Calculated properties

| compound | space group | theory | result |
|---|---|---|---|
| Cu$_2$GaBS$_4$ | I$\bar{4}$, no. 82 | r²SCAN | a 5.138 angstrom; lattice parameter c 9.850 angstrom; volumetric mass density 4.290 g/cm^3; mean NN distance 2.076 angstrom |
| Sr$_2$ZnO$_2$I$_2$ | C2/m, no. 12 | r²SCAN | a 11.71 angstrom; lattice parameter b 4.189 angstrom; lattice parameter c 8.477 angstrom; volumetric mass density 4.980 g/cm^3; mean NN distance 2.429 angstrom; interaxial angle β in the conventional cell 122.4 deg |